ωB97X-D3(BJ) run on oxidative addition reaction Rh(CH₂CHCH₂)(CO)₂ + SiHCl₃ → RhH(CH₂CHCH₂)(SiCl₃)(CO)₂ in the gas phase finished: Hirshfeld charge on the Rh in the first reactant = 0.16 e, Si-H distance (reacting bond in the second reactant) = 1.47 Å, Si-H Mayer bond order (reacting bond in the second reactant) = 0.94, Hirshfeld charge on the Si in the second reactant = 0.35 e
ωB97X-D3(BJ) run on oxidative addition reaction RhCl(CO)₂ + Cl₂ → RhCl₃(CO)₂ in the gas phase finished: Hirshfeld charge on the Rh in the first reactant = 0.27 e, Cl-Cl distance (reacting bond in the second reactant) = 1.98 Å, Cl-Cl Mayer bond order (reacting bond in the second reactant) = 1.10, Hirshfeld charge on the Cl at the reaction site in the second reactant = 0 e